Within r²SCAN+U, GaMn₂ZnO₆ (P1, #1) is found to have an average on-site force constant of Zn of 151 N/m, an average on-site force constant of Mn of 358 N/m, an average on-site force constant of Ga of 267 N/m and an average on-site force constant of O of 212 N/m.
Al₅CuSe₈ (F4̄3m, #216) was studied in r²SCAN, where its average on-site force constant of Cu equals 70 N/m, its average on-site force constant of Al equals 125 N/m and its average on-site force constant of Se equals 138 N/m.
Within r²SCAN, PbK₂O₃ (P6₃/mcm, #193) is found to have an average on-site force constant of K of 61 N/m, an average on-site force constant of Pb of 271 N/m and an average on-site force constant of O of 120 N/m.
Within r²SCAN+rVV10, K₂SiP₂ (Ibam, #72) is found to have an average on-site force constant of K of 32 N/m, an average on-site force constant of Si of 231 N/m and an average on-site force constant of P of 141 N/m.
o-SiP₂ (Pbam, #55) was studied in r²SCAN+rVV10, where its average on-site force constant of Si equals 250 N/m and its average on-site force constant of P equals 191 N/m.
FeMnLa₃S₇ (P6₃, #173) was studied in r²SCAN, where its average on-site force constant of La equals 106 N/m, its average on-site force constant of Mn equals 75 N/m, its average on-site force constant of Fe equals 195 N/m and its average on-site force constant of S equals 102 N/m.
Within r²SCAN, Zr₄MgN₅ (I4/m, #87) is found to have an average on-site force constant of Mg of 130 N/m, an average on-site force constant of Zr of 244 N/m and an average on-site force constant of N of 197 N/m.
TiLa₃Sb₅ (P6₃/mcm, #193) was studied in r²SCAN+rVV10, where its average on-site force constant of La equals 95 N/m, its average on-site force constant of Ti equals 104 N/m and its average on-site force constant of Sb equals 94 N/m.
Within r²SCAN, Ta₃Se₄ (P6₃/m, #176) is found to have an average on-site force constant of Ta of 225 N/m and an average on-site force constant of Se of 165 N/m.
In₃Ni₂ (P3̄m1, #164) was studied in r²SCAN, where its average on-site force constant of Ni equals 93 N/m and its average on-site force constant of In equals 118 N/m.
BiLaO₃ (R3̄, #148) was studied in r²SCAN, where its average on-site force constant of La equals 187 N/m, its average on-site force constant of Bi equals 211 N/m and its average on-site force constant of O equals 118 N/m.
Within r²SCAN+rVV10, CrP₂S₆ (R3, #146) is found to have an average on-site force constant of Cr of 147 N/m, an average on-site force constant of P of 314 N/m and an average on-site force constant of S of 141 N/m.
Within r²SCAN+rVV10, SnAg₂Se₂S (Cmc2₁, #36) is found to have an average on-site force constant of Ag of 48 N/m, an average on-site force constant of Sn of 187 N/m, an average on-site force constant of Se of 117 N/m and an average on-site force constant of S of 115 N/m.
Within r²SCAN+rVV10, SnCs₂I₆ double perovskite is found to have an average on-site force constant of Cs of 15 N/m, an average on-site force constant of Sn of 131 N/m and an average on-site force constant of I of 45 N/m.
Li2B2O4(OH)4 (P21/c) was studied in r²SCAN+rVV10, where its average on-site force constant of Li equals 67 N/m, its average on-site force constant of H equals 262 N/m, its average on-site force constant of B equals 559 N/m and its average on-site force constant of O equals 411 N/m.
Within r²SCAN+rVV10, TaSe3 (P21/m) is found to have an average on-site force constant of Ta of 249 N/m and an average on-site force constant of Se of 146 N/m.
Within r²SCAN, V₄SrNa₂O₁₂ (P4/nbm, #125) is found to have an average on-site force constant of Na of 39 N/m, an average on-site force constant of Sr of 118 N/m, an average on-site force constant of V of 783 N/m and an average on-site force constant of O of 257 N/m.
Within r²SCAN, Ga₆Fe₆Sc (Immm, #71) is found to have an average on-site force constant of Sc of 101 N/m, an average on-site force constant of Fe of 183 N/m and an average on-site force constant of Ga of 116 N/m.
AlLa₂N₃ (C2/c, #15) was studied in r²SCAN, where its average on-site force constant of La equals 161 N/m, its average on-site force constant of Al equals 340 N/m and its average on-site force constant of N equals 177 N/m.
Within r²SCAN, YS2 (P21/c) is found to have an average on-site force constant of Y of 117 N/m and an average on-site force constant of S of 120 N/m.
Within r²SCAN+rVV10, BaI₂ (P6̄2m, #189) is found to have an average on-site force constant of Ba of 48 N/m and an average on-site force constant of I of 41 N/m.
NbGaO₄ (Pnc2, #30) was studied in r²SCAN, where its average on-site force constant of Ga equals 236 N/m, its average on-site force constant of Nb equals 518 N/m and its average on-site force constant of O equals 234 N/m.
Cs3CdCl5 (I4/mcm) was studied in r²SCAN+rVV10, where its average on-site force constant of Cs equals 29 N/m, its average on-site force constant of Cd equals 127 N/m and its average on-site force constant of Cl equals 49 N/m.
BiAs₃Se₆ (P2₁/m, #11) was studied in r²SCAN+rVV10, where its average on-site force constant of Bi equals 87 N/m, its average on-site force constant of As equals 102 N/m and its average on-site force constant of Se equals 87 N/m.